Computed values

With r2SCAN meta-GGA, we obtain for monoclinic BaSrLaTaO6 in No. 8 an avg. distance from Ba to its 5 NNs of 2.748 Å and an avg. distance from Sr to its 5 NNs of 2.592 Å.

With HSE06 hybrid DFT, we obtain for monoclinic BaSrCdSb2 in No. 8 an avg. distance from Ba to its 5 NNs of 3.478 Å and an avg. distance from Sr to its 5 NNs of 3.406 Å.

With DFT (PBEsol), we obtain for monoclinic BaAl2O4 in No. 5 an avg. distance from Ba to its 5 NNs of 2.853 Å.

Calculations on monoclinic Ba2BiTaO6 with r2SCAN meta-GGA yield an avg. distance from Ba to its 5 NNs of 2.793 Å.